Simulation summary

According to r2SCAN, Zn4B6O12S [I-43m] has an elastic tensor component C11 of 297 GPa, an elastic tensor component C12 of 139 GPa and an elastic tensor component C44 of 99.3 GPa.
According to r2SCAN, Y4RuIr2 [R-3m] has an Y 4d orbital occupancy per atom of 2.0, a centroid of the occupied Y 4d PDOS (EF = 0) of -2.08 eV, a Ru 4d orbital occupancy per atom of 7.6, a centroid of the occupied Ru 4d PDOS (EF = 0) of -1.40 eV, an Ir 5d orbital occupancy per atom of 8.1 and a centroid of the occupied Ir 5d PDOS (EF = 0) of -2.39 eV.
At the r2SCAN level, Ti4NiPd [P4/mmm] shows an electronic DOS at the Fermi energy of 0.62 per eV per atom.
At the r2SCAN+U level, Ag2CuFeF7 [C2/c] shows a separation of the two highest valence bands in the VBM spin channel of 0.00 eV.